Simulation summary

formula, symmetry, theory, result
MnAgAl2, "P4/mmm, #123", PBEsol, volume 14.3 Å³/atom
Pt6Ag2Zn, "Fmmm, #69", PBEsol, theoretical band gap 0.00 eV